DFT results

LaRu2In2C [P4/mmm] / PET-OMAD-S (machine-learned potential) / lowest Γ-point phonon frequency excluding acoustic modes (imaginary reported as negative) -35.00 cm⁻¹
LiCuIn2Te4 [I-42m] / r2SCAN+D3(BJ)-ATM / lowest Γ-point phonon frequency excluding acoustic modes (imaginary reported as negative) 45.92 cm⁻¹